DFT results

rhombohedral Al₇Cu₂Hf₃ (space group R3̄m)
functional: HSE
near-Fermi-level density of states (DOS, window half-width ≈ 0.4 eV): 0.284 states/eV per atom